First-principles data

1. monoclinic zirconia, Ca–C defect pair (Ca_{Zr}–C_{O}), charge -1, spin 1/2, on the O site with 3 Zr at a mean 2.09 Å, about C1 symmetry, nucleus: Zr with 6 O at 2.05 to 2.31 Å and 1 C at 2.25 Å, 2.25 Å from the atom with the most spin: r²SCAN on HSE06 geometries (remark: the sign means little, as η is near 1) ⁹¹Zr quadrupole coupling constant C_Q -26.2 MHz